| formula | system | theory | remark | result |
|---|---|---|---|---|
| CuCl + HCOOH → Cu(HCOO) + HCl (gas-phase protonolysis) | - | ωB97X-D3(BJ) | - | Cu-Cl distance (reacting bond in the first reactant) 2.08 Å; Cu-Cl Mayer bond order (reacting bond in the first reactant) 0.94; Hirshfeld charge on the Cu in the first reactant 0.42 e; H-O distance (reacting bond in the second reactant) 0.97 Å; H-O Mayer bond order (reacting bond in the second reactant) 0.95 |
| underdense amorphous InGaZnO4 of density 5.53 g/cm³ | O atom (bonded to 2 Ga and 1 Zn; 3.50 Å from the defect) at an O vacancy holding two H (charge 0; as two H on metals; the missing O was bonded to 3 In and 1 Ga; nearest metals Ga at 1.9 Å, In at 2.3 Å, In at 2.4 Å, In at 2.8 Å and In at 3.6 Å) | r²SCAN | not checked against measurements; a learned potential made the glass; includes a lasting rearrangement of the glass; with the core hole its sign may differ | initial-state O 1s binding-energy shift (relative to its element's mean in the defect-free film) 0.20 eV; initial-state O 1s binding-energy shift (relative to the same atom without the defect) -0.07 eV |
| the reaction SiBr2I* → SiBr2* + I* on Si-terminated C54-TiSi2(111) | - | RPBE//rev-vdW-DF2 | - | activation barrier from the adsorbed reactant 0.03 eV |
| Si3N4 | recoiling Si atom, β-Si3N4 structure, bonded to 4 N, 182-atom cell at 0 K, kicked about 3° off [11-20], 25° from pointing at a bonded neighbour, on a line that passes 0.7 Å from the N atom 1.6 Å ahead | r2SCAN molecular dynamics | not checked against measurements | energy stored in the relaxed damage (after a recoil of 39.1 eV) 10.12 eV; energy stored in the relaxed damage (after a recoil of 42.8 eV) 10.15 eV |